Simulation summary

PBEsol, from the optical spectrum run on tetragonal BaNi2P4, wavelength: 633, thickness: 10 finished: plasma energy of the free electrons = 3.71 eV
HSE06 run on RbInW2O8 (P-3m1, No. 164) finished: energy of formation = -2.09 eV per atom
an optimally tuned hybrid (PBE-based) run on SrIF (P6_3/mmc, No. 194) finished: tuned share of exact exchange at short range = 51.3 %, spread of the Wannier function that it's tuned on = 3.10 Å²
r²SCAN run on Cu2Sb (P4/nmm) finished: energy of formation = 0.03 eV per atom [lab value: formation enthalpy -12.6 kJ/mol, or -0.0435 eV/atom (γ)]
r²SCAN run on Li3TmCuO4 (Pmm2, No. 25) finished: density = 5.42 g/cm³, energy above competing phases = 86 meV/atom, states at Fermi level = 0.08 per eV per atom
r2SCAN+rVV10 run on Pd2SeI2 (I-4m2, No. 119) finished: volume = 28.2 Å³ per atom
r2SCAN+rVV10 run on PNS2 (P1, No. 1) finished: density = 2.35 g/cm³, cohesive energy = 3.77 eV/atom
r²SCAN run on Mo5Re3 (P-4m2) finished: density = 13.98 g/cm³, cohesive energy = 6.34 eV/atom, states at Fermi level = 0.85 per eV per atom
r²SCAN run on TlCuMgTe2 (I-4m2, No. 119) finished: electronic permittivity = 9.36
r2SCAN+rVV10 run on NaCuZnTe2 (P3m1) finished: net moment = 0.00 μB per atom
r²SCAN run on ordered Sr0.5Ca0.5PbTe2 (P4/mmm, No. 123) finished: energy of formation = -1.23 eV per atom
vdW-DF-cx run on LiRhH (P4/mmm) finished: volume = 9.1 Å³ per atom
HSE06 run on Ca3PbS4 (R-3m) finished: calculated band gap = 2.99 eV
PBEsol, harmonic run on PdSnS (P2_13, No. 198) finished: lowest optical phonon at Γ (negative if imaginary) by PBEsol = 82 cm⁻¹, highest phonon at Γ without the LO shift by PBEsol = 290 cm⁻¹, lowest phonon among the waves that double the cell (negative if imaginary) by PBEsol = 58 cm⁻¹, most imaginary phonon (negative, or 0 if there is none) by PBEsol = 0 cm⁻¹, top of the phonon spectrum by PBEsol = 296 cm⁻¹, mean phonon frequency by PBEsol = 183 cm⁻¹
r²SCAN run on La2ThO5 (R-3m, No. 166) finished: energy of formation = -3.87 eV per atom
r2SCAN with independent particles and G0W0's gap run on K4TaSe4F (P-43m, No. 215), gap: G0W0, wavelength: 589, thickness: 500 finished: spread of the onset of absorption between polarisations = 0.00 eV, absorption coefficient at 589 nm = 0.00 per μm, electronic permittivity by independent particles = 3.42, Abbe number = 18.7
HSE06 run on CuPS (Pnma, No. 62) finished: calculated band gap = 0.54 eV
r²SCAN run on ThCuPO (R-3m, No. 166) finished: energy of formation = -2.08 eV per atom
r²SCAN run on KBaScF6 (Imm2, No. 44) finished: volume = 15.7 Å³ per atom
r²SCAN run on NaBiSn2Te4 (C2/m) finished: electronic permittivity = 24.22, lowest optical vibration at Γ = 26 cm⁻¹, highest vibration at Γ, with the longitudinal shift = 147 cm⁻¹, mean Born charge of Bi = 7.99 e, largest principal refractive index = 5.20
r2SCAN+rVV10 run on NaSbP2Se6 (P2_1, No. 4) finished: lowest optical vibration at Γ = 27 cm⁻¹, highest vibration at Γ, with the longitudinal shift = 524 cm⁻¹, mean frequency of the polar vibrations = 64 cm⁻¹
r²SCAN run on Th5ScSi4 (P4/m, No. 83) finished: calculated band gap = 0.00 eV
r2SCAN+rVV10 run on RbBr3 (P2/m, No. 10) finished: energy of formation = -1.00 eV per atom [lab value: RbBr3 (Pnma): formation enthalpy -100 kcal/mol (298 K)]
derived from perturbation theory for the dielectric response (r2SCAN) run on CsNbO3 (Pm-3m, No. 221) finished: largest principal Born charge of Nb = 9.72 e, largest principal refractive index = 2.59